Calculated properties

HSE06 (VASP, on relaxed structures) gives Si hopping along O-Si⁴⁺-O at a Si(001)/SiO2 interface, model A (around 18: Si-O-Si 144° and 154°) at +0.7% strain an E_f (relative to the atom in c-Si) of 2.84 eV and a migration barrier of 2.02 eV.